1. Ra(OH)2·H2O [Pmc21]: r²SCAN+rVV10 principal EFG component Vzz at the Ra site 24.9 ×10²¹ V/m², η of the EFG at Ra 0.50
2. La2AgZn3Al4 [P-4m2]: r2SCAN heat of formation -0.46 eV per atom